An O atom (neighbours Ga at 1.89 Å (which has 4 O), Ga at 2.00 Å (3 O), In at 2.16 Å (5 O); 2.86 Å from the defect) at an O vacancy (charge 0; the missing O was bonded to 1 Ga and 2 Zn; nearest metals Ga at 1.4 Å, Zn at 1.6 Å, Zn at 2.4 Å, Zn at 3.2 Å and In at 3.5 Å) in low-density a-InGaZnO4 model with ρ = 5.24 g·cm⁻³ (broadened by 1 eV, energy scale aligned to the experimental peak of ZnO) was studied in r2SCAN with a full core hole (remark: such values missed their lab check; a learned potential made the glass), where its O K-edge XANES onset energy at σ = 0.25 Mb equals 531.78 eV, its centroid energy of the O K-edge absorption spectrum between 528 and 548 eV equals 538.11 eV, its oxygen K-edge absorption peak energy (1st of 3 peaks) equals 533.4 eV, its energy position of oxygen K-edge XANES peak 2 of 3 equals 536.3 eV and its position of the 3rd of 3 oxygen K-edge X-ray absorption peaks equals 538.8 eV.